We ran RPBE//rev-vdW-DF2 on decomposition of adsorbed CH3N(C)CHCNC to adsorbed CH3N(C)CHC and adsorbed CN on the Co(0001) surface (remark: not checked against measurements) and found that its reaction energy (each species adsorbed separately) is -0.33 eV.
We ran G0W0@r2SCAN + r2SCAN relaxation energies on interstitial Ta in monoclinic ZrO2 in P21/c (remark: a lower state may be missing; spin-orbit coupling matters here, and is left out; less sure for a partly filled d or f shell; a charge may not be stable; the host's gap may be too narrow; not converged with the cell's size; not checked against measurements) and found that its transition level above valence band (+2/+1) is 4.04 eV.
When the point defect Re_{i} in dititanium nitride (Ti2N) in P42/mnm is calculated with PBEsol on r2SCAN geometries (remark: not checked against measurements; a lower, disordered structure isn't counted), the solution energy (against bulk Re) is 6.02 eV.
When the gas-phase dissociative ionization e⁻ + AlCl2(SMe) → AlCl2 + SMe⁺ (rearranged) + 2 e⁻ is calculated with CCSD(T)//ωB97X-D3(BJ) (remark: not checked against measurements), the thermochemical threshold energy at 0 K is 11.69 eV.
We ran DFT (r2SCAN) on an In atom (bonded to 5 O; 3.96 Å from the defect) at an O vacancy (charge +2; the missing O was bonded to 1 In and 2 Ga; nearest metals Ga at 1.7 Å, In at 2.4 Å, Ga at 2.9 Å, Ga at 3.0 Å and In at 3.4 Å) in amorphous mixed oxide of indium, gallium and zinc in the atomic proportions 3:2:1 (remark: such values missed their lab check, which had only other elements; a learned potential made the glass; includes a lasting rearrangement of the glass) and found that its quadrupole coupling C_Q of ¹¹⁵In is -186 MHz and its field-gradient asymmetry η is 0.68.
We ran DFT (r2SCAN) on an ordered alloy formed by replacing 1 out of every 16 Mo atoms with P in molybdenum (Mo) in Im-3m (neutral Mo15P cell of symmetry Pm-3m, in tension along [100], other stresses relaxed) and found that its distance between the Mo-Mo neighbours that the load stretches most (at 12.5% tensile strain) is 3.554 Å and its distance between the Mo-Mo neighbours that the load stretches most (at 15% tensile strain) is 3.659 Å.
When a supported Pd_5 cluster on NH2- and NH-covered β-Si3N4(10-10) (4.5 and 4.5 per nm², respectively) (lowest flat-lying form) is calculated with r2SCAN+rVV10 (remark: the flat form isn't level), the shortest Pd-Pd distance within the cluster is 2.52 Å, the shortest distance to a surface N atom is 2.18 Å, the net Bader charge on the cluster is -0.34 e, the net Hirshfeld spin moment on the cluster is 1.8 μB and the adhesion energy against the free cluster frozen in this shape (positive if bound) is 4.21 eV.
We ran hybrid DFT (HSE06) on Ga on Si's site near the interface of amorphous SiO2 on amorphous InGaZnO4 (0.3 Å into the amorphous SiO2 from interface 2, at a site bonded to 4 O) (remark: one site in one model; involves a charge at which the stack's own anions bond to each other; this method missed its lab check; includes rebonding) and found that its mass-weighted displacement ΔQ between the charge states (+1/0) is 7.7 amu^½ Å.
We ran r2SCAN on HSE06 geometries on a Ga_{Zn}-Ag_{Zn} pair in zinc oxide (ZnO) (charge +1, spin 1/2, about C1 symmetry, nucleus: O with 3 Zn at 1.97 to 1.99 Å and 1 Ag at 2.15 Å, 2.15 Å from the atom with the most spin) (remark: in a test radical the isotropic part was over 25% off the all-electron value) and found that its isotropic ¹⁷O hyperfine coupling a is -53.5 MHz and its axial ¹⁷O hyperfine coupling b (A∥ = a + 2b) is -32.5 MHz.
When the SiCl(CH3)(OH)2···H2O precursor complex on the gas-phase protolysis pathway to SiCl(OH)3 + CH4 (singlet) is calculated with ωB97M-V//ωB97X-D3(BJ) (remark: not checked against measurements), the enthalpy at 298 K relative to the separated reactants is -27.5 kJ/mol.
We ran PBE0-D3(BJ) on r2SCAN+rVV10 geometries on one triplet O2 molecule in amorphous Nb2O5 (at one cell's bottleneck, in a ring of 8 Nb and 8 O atoms, centred 1.94 Å from the nearest atom of the undisturbed glass, closest contact O to O 2.37 Å) (remark: not checked against measurements; a learned potential made the glass; bonds of the glass change; the search can miss sites where the gas takes an electron or reacts; a lower path may be missing) and found that its barrier to permeation (highest point of the easiest path through the glass, relative to the free gas) is 2.14 eV.
When the point defect Ag_{i} in tetragonal lead titanate is calculated with r2SCAN with HSE06 band edges (remark: a lower state may be missing; less sure for a partly filled d or f shell; the host's gap is unsure), the transition level above valence band (+3/+1) is 0.65 eV and the transition level below conduction band (+3/+1) is 2.41 eV.